- BaTe, (110) surface slab, ~10 Å thick, outermost Ba replaced by Sr: PBE0@PBE calculated energy gap 3.12 eV
- CoNiSi8Ti2 in Cmmm, Zr substituting for Ti (ZrTi), 1-in-4 replacement: PET-OMat-S (machine-learned potential) ΔE_sub -0.04 eV
- InLa2Li4Tl in R-3m, Zn substituting for Tl (ZnTl), 1-in-4 replacement: DFT (PBEsol) ΔE_sub 1.44 eV
- TaMoS2Se2 in Cm, sheet, 2 layers: MS2 density of states N(E) averaged over approximately EF ± 0.2 eV 0.499 states/eV per atom
- ordered Zn0.25Cd0.75S0.375Se0.625 in Cm: DFT-LDA formation enthalpy -0.59 eV atom⁻¹
- Al2Ga2NP3 in Pm: GFN1-xTB (tight binding) mean atomic volume 19.7 Å³ per atom
- Ti3MoCo2 in Fmm2: DFT-LDA density of states N(E) averaged over approximately EF ± 0.2 eV 1.291 states/eV per atom
- ordered Zr0.75Ti0.25Si in Pm: DFT (PBEsol) density of states N(E) averaged over approximately EF ± 0.4 eV 0.342 states/eV per atom
- NiSi in Pmmn, (010) slab, 6.6 Å slab: MACE-MPA-0 (machine-learned potential) (remark: doubtful) surface energy γ 1.67 J/m^2
- Al3NPAs in P3m1, (11-20) surface, 5.5 Å film: DFT (PBE) (remark: doubtful: it includes the strain energy of another functional's geometry) surface energy γ 0.58 J/m^2
- Ge3W2 in I4/mmm, neutral W vacancy (VW), Ge-rich case, periodic cell with 25 atoms: PET-OMAD-S (machine-learned potential) formation energy E_f 1.53 eV
- In2P2Sr in P63/mmc, neutral In on the Sr site (InSr), 30-atom supercell: DFT (PBE) average nearest-neighbor outward relaxation at the defect site -0.052 Å, maximum host-atom displacement 0.053 Å
- GaInO4Zn in R3m, (11-20) slab, 8.2 Å slab: DFT (PBEsol) (remark: doubtful: it includes the strain energy of another functional's geometry) surface energy γ 1.13 J/m^2
- Ge2Si5 in R3m, neutral Si vacancy (VSi) (site 1 of 10), 42-atom supercell: DFT (PBEsol) average nearest-neighbor outward relaxation at the defect site -0.375 Å, maximum host-atom displacement 0.454 Å
- Ba2YNbO6 in Fm-3m: DFT (PBE) formation enthalpy -3.10 eV atom⁻¹
- LiPS3 in C2/m, (110) surface, 22.5 Å film: vdW-DF2 CBM depth below vacuum 4.48 eV
- 2H-CuScO2 in P63/mmc, neutral O vacancy, 32-atom cell, from the pure elements: MACE-MPA-0+D3(BJ) (machine-learned potential) formation energy E_f 5.55 eV
- Ni3Pd2PtSi3 in Amm2, (010) slab, 21.3 Å slab: DFT (PBE) calculated energy gap 0.00 eV
- Mo in Im-3m, (110) surface, 13.2 Å film: PET-OMat-S (machine-learned potential) surface energy γ 2.78 J/m^2 [measured: Mo (bcc, Im-3m): mean surface energy = 2.2 J/m²]
- Ni2Sc2SnTe in R3m, neutral Sn on the Te site (SnTe), 24-atom supercell: DFT (PBEsol) average nearest-neighbor outward relaxation at the defect site 0.024 Å, maximum host-atom displacement 0.055 Å
- BBeZr in P-6m2, Ti substituting for Zr (TiZr), 1-in-8 replacement: r2SCAN meta-GGA ΔE_sub 0.47 eV
- BiS2Sb3Te4 in Cm, (010) slab, 8.3 Å slab: DFT-LDA ⟨dNN⟩ 2.667 Å, separation of the film's two opposite outermost atomic planes 11.29 Å, smallest interatomic separation 2.439 Å
- defect chalcopyrite Ga2Te4Zn in I-4, neutral Ga on the Zn site (GaZn), pure-element reservoirs, 35-atom supercell: vdW-DF-cx (remark: doubtful: it includes the strain energy of another functional's geometry) formation energy E_f 0.45 eV
- Al2Cd in I4/mmm: PET-OMAD-S (machine-learned potential) mean atomic volume 18.1 Å³ per atom